Computed values

PBEsol predicts that Sc7In2N7 (space group I4/mmm) has a magnetic moment of 0.0 μB per atom.
r²SCANh predicts that Cd16Ge15RuN32 (space group P1) has a magnetic moment of 0.0 μB per atom.
r²SCAN+rVV10 gives BaRu2Sb2 (space group P4/nmm) a magnetic moment of 0.0 μB per atom.
HSE06 gives Zn5Al18O32 (space group R3m) a magnetic moment of 0.0 μB per atom.
r²SCAN+rVV10 predicts that Mg4NiRh6Bi6 (space group Im-3m) has a magnetic moment of 0.0 μB per atom.
r²SCAN+rVV10 predicts that InVO4 (space group P-1) has a magnetic moment of 0.0 μB per atom.
HSE06 predicts that Mg3In2Cl8 (space group P63mc) has a magnetic moment of 0.0 μB per atom.
r²SCAN+rVV10 gives K2BaO2 (space group P-3m1) a magnetic moment of 0.0 μB per atom.
r2SCAN predicts that Ca2TiSiO6 (space group P21/c) has a magnetic moment of 0.0 μB per atom.
r²SCAN+D4 gives GaSCl (space group P3c1) a magnetic moment of 0.0 μB per atom.
r2SCAN predicts that TlAgI2 (space group I4/mcm) has a magnetic moment of 0.0 μB per atom.
r2SCAN gives V3Pd21In8 (space group Fm-3m) a magnetic moment of 0.0 μB per atom.
r2SCAN gives KZr2N3 (space group R3m) a magnetic moment of 0.0 μB per atom.
r²SCAN+rVV10 predicts that HfTaTe (space group P4/nmm) has a magnetic moment of 0.0 μB per atom.
r2SCAN predicts that Mg3Mn2Te5 (space group Imm2) has a magnetic moment of 0.0 μB per atom.
r2SCAN gives InWO3 (space group Pm-3m) (remark: the magnetic order is undecided) a magnetic moment of 0.0 μB per atom.
r²SCAN+rVV10 predicts that BaLa11Sb4Te8 (space group P4/mmm) has a magnetic moment of 0.0 μB per atom.
HSE06 gives ZnBe2Te3 (space group Cc) a magnetic moment of 0.0 μB per atom.
r2SCAN predicts that Ta2Ni23CuIn4Te4 (space group Amm2) has a magnetic moment of 0.0 μB per atom.
vdW-DF3-opt2 gives Ga2S3 (space group P321) a magnetic moment of 0.0 μB per atom.
r²SCAN+rVV10 predicts that Cs3CuWS5 (space group P21/m) has a magnetic moment of 0.0 μB per atom.
r2SCAN gives Hf2Zr5InC6Bi (space group P3m1) a magnetic moment of 0.0 μB per atom.
HSE06 gives NaCuHgHfO4 (space group P2/m) a magnetic moment of 0.0 μB per atom.
r²SCAN+rVV10 gives AgZnBeAlTe4 (space group P222) a magnetic moment of 0.0 μB per atom.